Calculated properties

GFN1-xTB (tight binding) run on α-Ti, -2.4% isotropic strain within the (0001) plane finished: lowest optical phonon at the zone centre (negative if imaginary) = 147.8 cm⁻¹
DFT (PBE) run on TiSiC2 (space group P3m1) finished: formation energy = -0.17 eV/atom
DFT (PBEsol) run on Zr2CSi (space group Pmmn) finished: density of states within about 0.2 eV of the Fermi level = 0.268 states/eV per atom
SCAN run on 4H-GeC, +1% isotropic strain within the (0001) plane finished: hole mass (harmonic mean over directions) = 0.371 m_e, energy relative to the unstrained cell = 3.314 meV/atom, mean in-plane stress, positive in tension = 4.949 GPa
MACE-MPA-0 (machine-learned potential) run on CsTlNb2O7 (space group P4/mmm) finished: formation energy = -2.13 eV/atom
GFN1-xTB (tight binding) run on InAsAl2P4 (space group P3m1) finished: lowest optical phonon at the zone centre (negative if imaginary) = 56.16 cm⁻¹
PBE+D3(BJ) run on WMoSe4 (space group P-6m2), +2.25% isotropic strain within the (0001) plane finished: lowest optical phonon at the zone centre (negative if imaginary) = 27.20 cm⁻¹
DFT (PBE) run on BaPbTi2O6 (space group Pmm2), +3% biaxial strain in the (100) plane (remark: doubtful) finished: mean electron effective mass = 0.96 m_e
DFT (PBEsol) run on KLaMn2O6 (space group P4/mmm), FM state finished: formation energy = -2.26 eV/atom
DFT (PBE) run on CoNi3Si8 (space group Pm-3m), +1% biaxial strain in the (001) plane finished: volume = 13.3 Å³/atom
PBEsol+U run on Zn2SSe (space group P-4m2), uniaxially strained by +2.4% along [001] finished: volume = 20.9 Å³/atom
DFT (PBE) run on Ag3CuCl2Br2 (space group R-3m), P = 2 GPa finished: volume = 21.1 Å³/atom